{"compound": "the reaction HCHO* → CH2* + O* on Mo(110) precovered with 2.3 (EtCp) per nm²", "system": "1.75 nm² cell", "method": "optB88-vdW//rev-vdW-DF2", "remark": "the same calculation in rev-vdW-DF2 missed its lab check on clean surfaces' barriers; the clean surface's cell may differ in width", "change in apparent activation energy relative to the clean surface, both measured from the gas phase [eV]": 0.09}
{"compound": "V-doped 2H-MoTe2 (P63/mmc, 12.5% of Mo sites substituted, 1.6×10²¹ cm⁻³)", "system": "bulk layered structure, periodic neutral dopants, host r2SCAN+rVV10 lattice, Wyckoff site symmetry -6m2", "method": "r2SCAN+rVV10", "remark": "not checked against measurements", "⟨d_NN⟩ around V [Å]": 2.680, "V offset from the regular lattice position [Å]": 0.00, "supercell magnetic moment per dopant atom [Bohr magnetons]": 0.91, "average nearest-neighbor distance of the replaced atom in the undoped crystal [Å]": 2.722}
{"compound": "W replacing Ga near the interface of an amorphous HfO2 layer on amorphous InGa3Zn2O8", "system": "depth in a-InGa3Zn2O8 = 1.5 Å, relative to interface 1", "method": "TASK", "remark": "one site in one model; one charge is only metastable; includes a wider rearrangement of the stack", "Fermi level above the amorphous InGa3Zn2O8 VBM at which charge states +2 and +1 have equal formation energy [eV]": 3.88}
{"compound": "a single Si adatom on Zr(0001)", "method": "transition-state theory on r2SCAN+rVV10 with PBEsol's prefactor", "remark": "this method missed its lab check on barriers; the slab's magnetism may be an artefact; only a scale, as the barrier is under 3 kT", "adatom hop rate per path along the easy diffusion direction at 100 °C [s⁻¹]": 4.1e+11, "adatom hop rate per path along the easy diffusion direction at 250 °C [s⁻¹]": 8.9e+11, "adatom hop rate per path along the easy diffusion direction at 400 °C [s⁻¹]": 1.4e+12}
{"compound": "bare tetragonal SrTiO3(001), SrO-ended", "system": "ordered monolayer of the alcohol C4H10O (R-OH → RO* + H*, R = butyl, H* on a surface anion), 3.3 × 10¹⁴ molecules/cm², 1 per cell", "method": "optB88-vdW on rev-vdW-DF2 geometries", "remark": "not checked against measurements", "reaction energy per molecule relative to the uncoated surface and gas-phase molecules (negative = favorable) [eV]": -1.81}
{"compound": "Si vacancy with added 3 H near the interface of amorphous SiO2 on amorphous InGaZnO4", "system": "depth in a-SiO2 = 1.8 Å, relative to interface 1", "method": "TASK", "remark": "one site in one model; includes a wider rearrangement of the stack; the same calculation in HSE06 missed its lab check", "Fermi level above the amorphous InGaZnO4 VBM at which charge states +3 and +1 have equal formation energy [eV]": 0.57}
{"compound": "MoBr4* + SiI3* → MoBr3* + SiBrI3* on Si-terminated h-MoSi2(10-11)", "method": "RPBE//rev-vdW-DF2", "remark": "this method puts whole depositions too far uphill; the surface itself rearranges; an adsorbate has partly split", "ΔE of reaction with adsorbates at infinite separation [eV]": 0.18}
{"compound": "monoclinic HfO2", "space_group": "P21/c", "system": "Y on Hf's site next to interstitial Cu, charge +1, spin 1/2, about C1 symmetry, nucleus: O with 1 Cu at 1.92 Å and 3 Hf at 2.14 to 2.21 Å, 1.92 Å from the atom with the most spin", "method": "PBEsol on HSE06 geometries", "¹⁷O Fermi contact term [MHz]": -34.5, "anisotropic part b of the ¹⁷O hyperfine interaction (A∥ = a_iso + 2b) [MHz]": -18.8, "¹⁷O C_Q [MHz]": -3.58, "N↑ − N↓ in the atom's Voronoi cell [electrons]": 0.113}